Computed values

At the r2SCAN+rVV10 level, the TiPdSi₂ (100) surface in Pmn2₁ (film thickness 7.8 Å) shows an average DOS within approximately ±0.2 eV of the Fermi level of 0.409 states/eV per atom. According to optB88-vdW, NbNiSi in F4̄3m has an average DOS within approximately ±0.2 eV of the Fermi level of 0.956 states/eV per atom and an average vF of 3.060 10⁵ m/s. At the DFT (PBE) level, the ordered In₀.₅Al₀.₅Bi (112̄0) surface in R3̄m (film thickness 8.5 Å) shows an average DOS within approximately ±0.2 eV of the Fermi level of 0.577 states/eV per atom. At the r2SCAN meta-GGA level, AuTl₂ in I4/mcm shows an average DOS within approximately ±0.2 eV of the Fermi level of 0.371 states/eV per atom. According to DFT (PBEsol), the PtNiTe₂ (112̄0) surface in R3m (film thickness 7.8 Å) has an average DOS within approximately ±0.2 eV of the Fermi level of 0.653 states/eV per atom. According to r2SCAN meta-GGA, Sc₂Ni₂Sn in P4/mbm has an average DOS within approximately ±0.2 eV of the Fermi level of 0.645 states/eV per atom. At the revPBE level, Al₃Ag in Pm3̄m shows an average DOS within approximately ±0.2 eV of the Fermi level of 0.341 states/eV per atom and an average vF of 12.93 10⁵ m/s. At the r2SCAN meta-GGA level, the AuAl (100) surface in P2₁/m (film thickness 19.1 Å) shows an average DOS within approximately ±0.2 eV of the Fermi level of 0.251 states/eV per atom. At the PW91 level, the face-centered tetragonal indium (001) surface (film thickness 13.7 Å) (remark: doubtful) shows an average DOS within approximately ±0.2 eV of the Fermi level of 0.463 states/eV per atom. At the DFT (PBEsol) level, the (10-10) surface of NiAs-type CrTe in P63/mmc (7.1 Å film) (remark: doubtful) shows an average DOS within approximately ±0.2 eV of the Fermi level of 0.293 states/eV per atom and a spin polarization P close to the Fermi level of 86.51 %. At the r2SCAN meta-GGA level, CoNi₄Al₅ in P4/mmm shows an average DOS within approximately ±0.2 eV of the Fermi level of 0.448 states/eV per atom. At the DFT-LDA level, Nb₂N₃ in P3̄m1 shows an average DOS within approximately ±0.2 eV of the Fermi level of 0.361 states/eV per atom. According to PBE+U, CoF3 in R-3c (remark: not the ground state) has an average DOS within approximately ±0.2 eV of the Fermi level of 0.688 states/eV per atom, a spin polarization P close to the Fermi level of -91.38 % and a largest on-site spin moment of 3.202 μ_B. Experiment gives CoF3 (R-3c) an ordered moment of 4.4 μB (for Co, 4.2 K). At the r2SCAN meta-GGA level, the LaRhGe₃ (100) surface in I4mm (film thickness 6.7 Å) shows an average DOS within approximately ±0.2 eV of the Fermi level of 0.326 states/eV per atom. According to DFT (PBEsol), the (100) surface of Hf2GeSi3 in C2 (6.6 Å film) has an average DOS within approximately ±0.2 eV of the Fermi level of 0.524 states/eV per atom. At the DFT (PBEsol) level, the B2 CoFe (110) surface in Pm3̄m (film thickness 5.9 Å) (remark: doubtful) shows an average DOS within approximately ±0.2 eV of the Fermi level of 0.764 states/eV per atom.